First-principles data

HSE06 run on Ga2MgLuSrS6F (P312) finished: calculated energy gap = 3.53 eV
r²SCAN+rVV10 run on ordered In0.75Ga0.25Te (P31m) finished: calculated energy gap = 0.70 eV